Calculated properties

Boltzmann equation in r²SCAN+rVV10 run on Sr3P4 (Fdd2) finished: coherence fraction κC/(κP + κC) at 300 K from r2SCAN BTE calculations = 5.55 %, anisotropy factor κ_lat(max)/κ_lat(min) at T = 300 K from the BTE with the r2SCAN meta-GGA = 1.30, κ_lat along the lowest-conductivity axis (T = 300 K, BTE, r²SCAN) = 2.32 W/m·K, average frequency-normalised phonon linewidth at 300 K (Boltzmann transport, r2SCAN) = 2.19 %, lattice thermal conductivity (κxx + κyy + κzz)/3 at 300 K (r2SCAN, BTE) = 2.70 W/m·K
r2SCAN run on Ti4WC5 (I4/m) finished: magnetic moment = 0.00 Bohr magnetons per atom
r2SCAN run on Rb2Cr3Te6 (C2/m) finished: shear modulus G = 14 GPa, Young's modulus = 36 GPa
r2SCAN run on ScPtIn (P-62m) finished: atomic volume = 19.4 Å³ per atom
HSEsol run on SrSn3Se4 (R3m) finished: computed Eg^dir = 0.43 eV, computed SOC-corrected band gap = 0.31 eV, ρ_calc = 5.59 g/cm3, decomposition energy (negative if stable) = 28 meV per atom
HSE06, on the structure from r²SCAN+rVV10, of the electrons alone, at long wavelengths run on c-indium(III) oxide finished: birefringence at the HSE06 level = 0.000, refractive index n (HSE06) = 2.004 [experimental value: refractive index 2.08 (cubic, Tl2O3 type, at 589.3 nm)]
r2SCAN run on CaPtIn2 (Cmcm) finished: K0 = 75 GPa
r2SCAN run on Ba3Al10TiO20 (C2/m), (310) surface (remark: perhaps lowered by a distortion) finished: surface energy σ = 1.46 J/m²
r²SCAN+rVV10 run on MgZn3Se4 (I-42m) finished: atomic volume = 23.3 Å³ per atom
HSE06 run on kesterite Cu2BeSnS4 finished: computed Eg^dir = 1.87 eV, ρ_calc = 4.28 g/cm3, decomposition energy (negative if stable) = -6 meV per atom
PBEsol, with independent particles run on La4ZrN5 (I4), gap: HSE06, wavelength: 248, period: 100, width: 30, height: 150 finished: Re(ñ) of the film at 248 nm = 2.59, film extinction coefficient at 248 nm = 1.49
r2SCAN run on CdGaSbS (Pmn21) finished: ρ_calc = 5.16 g/cm3, decomposition energy (negative if stable) = 25 meV per atom, atomization energy per atom = 2.85 eV atom⁻¹
r2SCAN run on InAlSeS2 (Cc) finished: K0 = 31 GPa
r2SCAN run on YBi(PO4)2(310) surface (I-4m2) finished: surface energy σ = 0.76 J/m²
G₀W₀@r²SCAN, with spin-orbit coupling where it matters, averaged at 300 K, over all directions run on NaInS2 (R-3m) finished: avg. mh* at the G0W0 level = 0.895 m₀
r2SCAN run on Li3Sr3Zn (Imm2) finished: magnetic moment = 0.00 Bohr magnetons per atom
r2SCAN run on Gd2B4O9 (P-1) finished: atomic volume = 9.5 Å³ per atom
r2SCAN run on YB2C2 (P4/mbm) finished: minimum principal-axis plasma energy ħω_p,min = 5.20 eV, middle principal plasma frequency normalised by the highest = 1, α_sol (flat surface) = 48 %, visible light transmittance of a film 10 nm thick = 66 %, localized surface plasmon resonance quality factor −ε1/ε2 at 633 nm = 0.01, power reflection coefficient at 633 nm = 45 %
r2SCAN run on ditellurium pentoxide (P21) finished: aa component of the lattice thermal conductivity tensor at 300 K (BTE with r2SCAN force constants) = 7.06 W/m·K, κ_lat,b (300 K, BTE, r2SCAN) = 9.14 W/m·K, r2SCAN BTE lattice thermal conductivity along c at 300 K = 3.48 W/m·K, mean free path above which phonons carry half of the heat at 300 K (Boltzmann transport, r²SCAN) = 48.2 nm, κL (avg., isotopically pure, 300 K, r2SCAN-BTE) = 6.49 W/m·K, four-phonon contribution to the total scattering rate of heat-carrying phonons at 300 K (BTE, r2SCAN) = 7.9 %
r²SCAN+rVV10 run on InAlN2 (Pna21) finished: computed electronic band gap = 2.04 eV [experimental value: Al0.5In0.5N (alloy, wurtzite, P63mc): optical gap 2.56 eV (film, sputtered on sapphire, degenerate n-type 10^20-10^21 cm-3, Burstein-Moss shifted)]
Boltzmann equation in r²SCAN, with Zr's mass set to 149.4 run on orthorhombic zirconium(IV) nitride, temperature: 300, mass of: Zr, mass: 149.4 finished: directionally averaged κL at 300 K from the r2SCAN phonon BTE with one element's mass altered = 4.88 W/m·K, r2SCAN Boltzmann-transport lattice thermal conductivity κl along the best-conducting direction at 300 K after mass substitution on one element = 7.86 W/m·K, lowest directional κL at 300 K (r2SCAN, phonon BTE, mass of one element altered) = 2.86 W/m·K, ratio of maximum to minimum directional lattice thermal conductivity at 300 K from the Boltzmann transport equation with r2SCAN and an altered atomic mass for one element = 2.75, orientationally averaged lattice thermal conductivity κl at 300 K with monoisotopic elements and mass substitution on one species (Peierls–Boltzmann equation, r2SCAN) = 4.99 W/m·K, mean relative phonon linewidth at 300 K (BTE, r2SCAN, one element's mass changed) = 2.10 %
strained cells' levels (r²SCAN, without spin-orbit coupling) run on magnesium zirconate (R-3), temperature: 900, bands: hse06, carriers: holes, doping: 19 finished: hole deformation potential Ξh = 2.2 eV
r²SCAN+rVV10 run on InPO4·H2O (P-1) finished: shear modulus G = 44 GPa, Young's modulus = 108 GPa
r2SCAN run on CsTbZnO3 (Cmcm) finished: ρ_calc = 6.15 g/cm3, decomposition energy (negative if stable) = 23 meV per atom